AlBN2 (Pmc21)
functional: PBEsol
hole eff. mass (directional harmonic avg.): 0.893 mₑ